Simulation summary

Ga3Sr2 in Cmcm, neutral Sr vacancy (VSr) (7-fold site), 50-atom cell, Sr-rich growth conditions by HSE06 hybrid DFT (remark: doubtful: it includes the strain energy of another functional's geometry) -> formation energy 2.43 eV